First-principles data

[DFT (r2SCAN)] cubic tantalum metal (space group Im3̄m, #229): C44 = 78.03 GPa, Hill-averaged Poisson ratio = 0.352, isotropic aggregate V_P = 4.211 km s⁻¹, polycrystalline transverse sound velocity = 2.011 km s⁻¹, Debye temperature from elastic constants = 256.5 K [experiment: C44 = 82.55 GPa (cubic, single crystal, 298 K), Poisson's ratio = 0.342 (bcc), longitudinal speed of sound = 4.16 km/s, transverse speed of sound = 2.03 km/s, Debye temperature = 245 K (bcc, 298 K)]
[SevenNet-0 (machine-learned potential)] InGaAlAs3 (space group P3m1): C44 = 17.85 GPa
[PET-OMat-S (machine-learned potential)] tetragonal Ge₄C (space group I4̄m2, #119): C44 = 66.43 GPa, Hill-averaged Poisson ratio = 0.234, estimated Vickers hardness (empirical correlation) = 8.210 GPa, isotropic aggregate V_P = 5.369 km s⁻¹, polycrystalline transverse sound velocity = 3.165 km s⁻¹, Debye temperature from elastic constants = 394.7 K
[DFT (r2SCAN)] L12 ScPt₃: C44 = 123.3 GPa, Hill-averaged Poisson ratio = 0.301, isotropic aggregate V_P = 4.627 km s⁻¹, polycrystalline transverse sound velocity = 2.469 km s⁻¹, Debye temperature from elastic constants = 327.2 K
[PET-OMat-S (machine-learned potential)] rhombohedral SnPb₃Te₄ (space group R3m, #160): C44 = 17.84 GPa, Hill-averaged Poisson ratio = 0.302, isotropic aggregate V_P = 2.547 km s⁻¹, polycrystalline transverse sound velocity = 1.355 km s⁻¹, Debye temperature from elastic constants = 137.4 K
[PET-OMat-S (machine-learned potential)] hexagonal WSiC₂ (space group P6₃mc, #186): C44 = 69.50 GPa, Hill-averaged Poisson ratio = 0.332, isotropic aggregate V_P = 6.277 km s⁻¹, polycrystalline transverse sound velocity = 3.148 km s⁻¹, Debye temperature from elastic constants = 462.5 K
[MACE-MPA-0 (machine-learned potential)] Cs2LiInCl6 (space group P4/mmm) (remark: doubtful: it relaxed to a cell whose proportions differ from the given one's by over 8%): C44 = 3.81 GPa
[GFN1-xTB (tight binding)] rhombohedral Al₂PAs (space group R3m, #160): C44 = 29.42 GPa, Hill-averaged Poisson ratio = 0.290, estimated Vickers hardness (empirical correlation) = 5.072 GPa, isotropic aggregate V_P = 6.057 km s⁻¹, polycrystalline transverse sound velocity = 3.295 km s⁻¹, Debye temperature from elastic constants = 393.8 K
[DFT (PBEsol)] Ge3S2Se (space group P-3m1): C44 = 73.84 GPa, Hill-averaged Poisson ratio = 0.202, isotropic aggregate V_P = 5.250 km s⁻¹, polycrystalline transverse sound velocity = 3.209 km s⁻¹, Debye temperature from elastic constants = 389.8 K
[PET-OMat-S (machine-learned potential)] WTa2N3 (space group P-6m2): C44 = 162.5 GPa
[SevenNet-l3i5 (machine-learned potential)] rhombohedral Zr₄S₇Se (space group R3m, #160): C44 = 20.61 GPa
[SevenNet-l3i5 (machine-learned potential)] trigonal K₂Pb₂CS (space group P3m1, #156): C44 = 6.53 GPa
[PET-MAD-S 1.6+D3(BJ) (machine-learned potential)] tetragonal Ga₄AlP₅ (space group I4̄, #82): C44 = 64.82 GPa, Hill-averaged Poisson ratio = 0.248, estimated Vickers hardness (empirical correlation) = 7.484 GPa, isotropic aggregate V_P = 6.215 km s⁻¹, polycrystalline transverse sound velocity = 3.599 km s⁻¹, Debye temperature from elastic constants = 438.2 K
[PET-OMat-S (machine-learned potential)] rhombohedral ZrSSe (space group R3m, #160): C44 = 20.74 GPa
[DFT (r2SCAN)] cubic Li₃Pb (space group Fm3̄m, #225): C44 = 33.35 GPa, Hill-averaged Poisson ratio = 0.225
[DFT-LDA] Ni2SSe (space group P4mm) (remark: doubtful: it relaxed to a cell whose proportions differ from the given one's by over 8%): C44 = 30.26 GPa, Hill-averaged Poisson ratio = 0.288
[SevenNet-0+D3(BJ) (machine-learned potential)] rhombohedral AlIn₃O₆ (space group R3, #146): C44 = 62.73 GPa, Hill-averaged Poisson ratio = 0.324, isotropic aggregate V_P = 6.208 km s⁻¹, polycrystalline transverse sound velocity = 3.170 km s⁻¹, Debye temperature from elastic constants = 464.6 K
[DFT (PBEsol)] cubic AuIn₂ (space group Fm3̄m, #225): C44 = 24.99 GPa
[SevenNet-0 (machine-learned potential)] rhombohedral AlFe₃O₆ (space group R3, #146): C44 = 74.18 GPa, Hill-averaged Poisson ratio = 0.295, isotropic aggregate V_P = 7.506 km s⁻¹, polycrystalline transverse sound velocity = 4.049 km s⁻¹, Debye temperature from elastic constants = 621.7 K
[MACE-MPA-0 (machine-learned potential)] GeNb2O6 (space group R3): C44 = 27.48 GPa, Hill-averaged Poisson ratio = 0.247, isotropic aggregate V_P = 4.580 km s⁻¹, polycrystalline transverse sound velocity = 2.655 km s⁻¹, Debye temperature from elastic constants = 363.2 K
[DFT (PBE)] fcc titanium: C44 = 58.40 GPa, Hill-averaged Poisson ratio = 0.348, isotropic aggregate V_P = 5.879 km s⁻¹, polycrystalline transverse sound velocity = 2.837 km s⁻¹, Debye temperature from elastic constants = 366.8 K [experiment: Ti (P63/mmc): longitudinal speed of sound = 6130 m/s, or 6.13 km/s (293 K), transverse speed of sound = 3.12 km/s (commercially pure), Debye temperature = 420 K (low-temperature value); Ti (hcp, P63/mmc): Poisson's ratio = 0.321]
[Stillinger-Weber (force field)] rhombohedral Cd₂SSe (space group R3m, #160): C44 = 33.44 GPa, Hill-averaged Poisson ratio = 0.240, isotropic aggregate V_P = 4.447 km s⁻¹, polycrystalline transverse sound velocity = 2.600 km s⁻¹, Debye temperature from elastic constants = 288.9 K
[DFT (PBE)] tetragonal YCd₄AsO₄ (space group P4/mmm, #123): C44 = 30.08 GPa, Hill-averaged Poisson ratio = 0.326, isotropic aggregate V_P = 4.402 km s⁻¹, polycrystalline transverse sound velocity = 2.236 km s⁻¹, Debye temperature from elastic constants = 287.9 K
[MACE-MPA-0 (machine-learned potential)] Co10NiCu (space group P3m1): C44 = 71.17 GPa, Hill-averaged Poisson ratio = 0.303, isotropic aggregate V_P = 5.875 km s⁻¹, polycrystalline transverse sound velocity = 3.124 km s⁻¹, Debye temperature from elastic constants = 467.6 K
[CHGNet 0.3.0 (machine-learned potential)] hexagonal CaPd₅ (space group P6/mmm, #191): C44 = 26.63 GPa, Hill-averaged Poisson ratio = 0.371, isotropic aggregate V_P = 4.110 km s⁻¹, polycrystalline transverse sound velocity = 1.862 km s⁻¹, Debye temperature from elastic constants = 235.7 K
[Stillinger-Weber (force field)] tetragonal CdZnS₂ (space group I4̄2d, #122): C44 = 38.73 GPa, Hill-averaged Poisson ratio = 0.295, isotropic aggregate V_P = 5.089 km s⁻¹, polycrystalline transverse sound velocity = 2.743 km s⁻¹, Debye temperature from elastic constants = 324.3 K
[MACE-MPA-0 (machine-learned potential)] hexagonal AuAg₂Sb (space group P6̄m2, #187): C44 = 11.42 GPa, Hill-averaged Poisson ratio = 0.433, isotropic aggregate V_P = 2.776 km s⁻¹, polycrystalline transverse sound velocity = 0.951 km s⁻¹, Debye temperature from elastic constants = 117.6 K
[PET-OMat-S (machine-learned potential)] rhombohedral In₂AsAl₂N₅ (space group R3m, #160): C44 = 55.94 GPa, Hill-averaged Poisson ratio = 0.328, isotropic aggregate V_P = 6.064 km s⁻¹, polycrystalline transverse sound velocity = 3.071 km s⁻¹, Debye temperature from elastic constants = 430.6 K
[MACE-MPA-0 (machine-learned potential)] tetragonal MnCoNi₆ (space group P4/mmm, #123): C44 = 127.9 GPa, Hill-averaged Poisson ratio = 0.280, isotropic aggregate V_P = 6.171 km s⁻¹, polycrystalline transverse sound velocity = 3.411 km s⁻¹, Debye temperature from elastic constants = 505.4 K
[PET-OMAD-S+D3(BJ) (machine-learned potential)] trigonal InGaSe₂ (space group P3̄m1, #164): C44 = 11.90 GPa, Hill-averaged Poisson ratio = 0.281
[MACE-MPA-0 (machine-learned potential)] trigonal Sr₃O₂S (space group P3̄m1, #164): C44 = 42.41 GPa, Hill-averaged Poisson ratio = 0.253, isotropic aggregate V_P = 5.163 km s⁻¹, polycrystalline transverse sound velocity = 2.970 km s⁻¹, Debye temperature from elastic constants = 357.6 K
[DFT (PBEsol)] In2GaN3 (space group I-4m2): C44 = 93.21 GPa, Hill-averaged Poisson ratio = 0.311, estimated Vickers hardness (empirical correlation) = 9.712 GPa, isotropic aggregate V_P = 5.896 km s⁻¹, polycrystalline transverse sound velocity = 3.090 km s⁻¹, Debye temperature from elastic constants = 426.7 K